compound  case  theory  remark  result
the reaction Zn(hfac)* → Zn* + hfac* on Rh(111)  hfac: hexafluoroacetylacetonate  rev-vdW-DF2  -  Zn-O distance in the transition state (breaking bond) 2.72 Å; magnitude of the transition state's imaginary frequency (rigid slab) 40 cm-1; net Bader charge on the adsorbate in the transition state -0.72 e; zero-point correction to the forward barrier -0.02 eV
aqueous cleavage of the Si-O bond of Si(OSiH3)2F-OSiH3 (a cluster model of SiO2) by water (helped by NH4⁺)  3 further explicit waters, etchant at 1 mol/L, associative path  ωB97M-V/C-PCM//B3LYP-D4  this method missed its lab check; the change with temperature is unreliable  log10 of the Eyring rate per bond in s⁻¹ (80 °C, 1 mol/L of etchant) -1.1
the gas-phase reaction GeCl3(acac) → GeCl3 + acac  acac: acetylacetonato  a collision-limit estimate on ωB97M-V//PBE0-D3(BJ)  not checked against measurements  log10 of an upper bound on the high-pressure rate constant in s⁻¹ (200 °C) -10.9; log10 of an upper bound on the high-pressure rate constant in s⁻¹ (300 °C) -5.4; log10 of an upper bound on the high-pressure rate constant in s⁻¹ (400 °C) -1.5
gas-phase dissociation YH2(NH2)⁺ (rearranged) → YH2⁺ + NH2  -  ωB97M-V//ωB97X-D3(BJ)  not checked against measurements  dissociation energy at 0 K 3.62 eV